DFT results

Cd4MgHgSe5Te (space group Cm); DFT-PBEsol; formation enthalpy: -0.56 eV/atom
Ba2Y2Ag2S2TeSe3 (space group Cm); DFT (r2SCAN); electron effective mass m*: 0.57 m_0